DFT results

When Na2Ti3Cl8 (#12) is calculated with r²SCAN+U, the effective density of valence states at 300 K is 5.3e+20 per cm³, the distance to the next valence band of its spin is 0.03 eV and the distance to the valence top of the other spin is 0.10 eV.